Computed values

CuAl0.75In0.25S2 in I-42d, random alloy by r²SCAN -> E_f -0.88 eV per atom
Cd3BeTe4 in I-42m, interstitial H by r2SCAN+rVV10 with HSE06 band edges -> ε(+/-) − Ev 0.84 eV, Ec − ε(+/-) 1.23 eV
intermetallic Y3ScAg4 (100) surface in P4/mmm, terminated by a half layer of Ag over Y3Sc by r²SCAN -> direction-averaged surface stress (tensile positive) 0.9 N/m
Y2Rh3Ge5 (yttrium rhodium germanide) in Ibam, (101) facet, terminated by Rh over Ge by r²SCAN -> outward displacement of the outermost Rh atoms relative to the slab centre -0.40 Å
Sb2Te2S in R-3m, missing antimony atom by r2SCAN+rVV10 with HSE06 band edges -> ε(0/-) − Ev 0.00 eV, Ec − ε(0/-) 0.46 eV, ε(-/2-) − Ev 0.00 eV, Ec − ε(-/2-) 0.45 eV, ε(2-/3-) − Ev 0.01 eV, Ec − ε(2-/3-) 0.45 eV
A15 Mo3Si (211) surface in Pm-3n, terminated by Mo over MoSi by r²SCAN -> outward displacement of the outermost Mo atoms relative to the slab centre -0.22 Å
Pb2CdO2IBr in Cm by r2SCAN+rVV10 -> layer thickness z_max − z_min from atomic coordinates 4.27 Å, stacking period per layer in the parent crystal 6.89 Å, shortest interlayer contact 3.77 Å
double perovskite Ba2NiMoO6 in Fm-3m, (100) surface, ending in O over 2 Ba, from the bulk band edges by HSE -> ionization energy 4.81 eV
InGaZnO4 (indium gallium zinc oxide) in P2/m, substitutional nitrogen on the oxygen site neighboring a zinc antisite on the gallium site, an ordered alloy by HSE (remark: the host may rearrange around N_O–Zn_Ga(+2)) -> metastable ε(2+/+) − Ev 1.61 eV, metastable Ec − ε(2+/+) 1.37 eV
high-temperature clinoenstatite (MgSiO3) in C2/c, Ce on Mg's site, site 4e at 0 0.74 0.25, in the growth that favours it most by r2SCAN with HSE06 band edges (remark: further charges may be stable) -> defect formation energy E^f for a mid-gap Fermi level 0.91 eV
Ca0.25Sr0.75SnO3 in Pnma, chemically disordered alloy by HSE -> computed Eg 3.67 eV
MgS2O7 in P-1, substitutional nitrogen on the oxygen site, site 2i at 0.22 0.52 0.86 by r2SCAN with HSE06 band edges -> ZPL position for electron capture by a center of charge 0 4.87 eV, lattice relaxation energy for electron capture by the 0 charge state 1.39 eV, average phonon energy for electron capture in charge state 0 97 meV, lower limit on the Huang–Rhys factor for electron capture by a center of charge 0 14.3, configuration-coordinate crossing-point barrier for electron capture by the 0 charge state 2.18 eV, PL band maximum ħω_max for radiative capture of a CBM electron in charge state 0 3.48 eV
CaBi2F12 (calcium bismuth fluoride) in P-1, (001) facet, terminated by F over F and BiF by r2SCAN+rVV10 -> energy per unit area to cleave the crystal 19.5 meV Å⁻², direction-averaged surface stress (tensile positive) 0.0 N/m
Heusler Rh2CuSn (100) surface, terminated by a half layer of Rh over CuSn by r²SCAN -> direction-averaged surface stress (tensile positive) 2.0 N/m
La2MoN4 (lanthanum molybdenum nitride) in P2_1/c, (011) facet, terminated by N over N and LaN, from the bulk band edges by r²SCAN -> ionization energy 4.05 eV
Be2GeSiP4 in I-4, missing germanium atom by r2SCAN with HSE06 band edges (remark: further charges may be stable) -> unpaired-spin count for q = +2 0.00, unpaired-spin count for q = +1 1, unpaired-spin count for q = 0 0.00